r2SCAN+D3(BJ) predicts that a two-dimensional structure of GaInSSe (remark: doubtful) has an electron affinity (EA) of 4.27 eV.
GGA-PBE gives S3TeZr2 (space group C2) a directional harmonic mean hole mass ⟨1/mh*⟩⁻¹ of 1.204 m0.
GGA-PBEsol gives Ge2Si2Ti2VZr (space group Pmm2) (superlattice, 1/1 stacking) an average volume per atom of 15.3 Å3/atom.
HSE predicts that a two-dimensional structure of MoSSe (bilayer, parallel stacking, S over Mo) (remark: doubtful) has an electron affinity (EA) of 3.46 eV.